Calculated properties

When BaTa₂O₆ (barium tantalum oxide) in #225 is calculated with HSE06, the calculated lowest direct bandgap is 3.43 eV. As measured, BaTa2O6 (tetragonal, P4/mbm) has a band gap of 3.8 eV.
When MgCdO₂ (magnesium cadmium oxide) in #26 is calculated with HSE06, the calculated lowest direct bandgap is 2.67 eV, the theoretical density is 5.04 g/cm³ and the formation energy ΔEcp relative to the most competing phases is 62 meV atom⁻¹.
When AgMg₂InTe₄ (silver magnesium indium telluride) in #31 is calculated with HSE06, the calculated lowest direct bandgap is 2.07 eV.
We ran HSE06+D3 on BrF₂In in #12 and found that its calculated lowest direct bandgap is 4.41 eV, its bandgap calculated with spin–orbit coupling (SOC) is 4.18 eV, its theoretical density is 4.67 g/cm³ and its formation energy ΔEcp relative to the most competing phases is 64 meV atom⁻¹.